First-principles data

When tetragonal Fe4Al5 (I4/mmm) is calculated with r²SCAN, the altermagnetic (AM) stabilisation energy ΔE = min(E_non-AM) − min(EAM) is -13.3 meV per magnetic atom.
When monoclinic Mn2Fe4O3(PO4)3 (C2/c) is calculated with r²SCAN+U, the altermagnetic (AM) stabilisation energy ΔE = min(E_non-AM) − min(EAM) is 1.6 meV per magnetic atom, the average altermagnetic (AM) splitting of opposite-spin bands is 0.094 eV and the maximum altermagnetic splitting ΔE_max is 0.37 eV.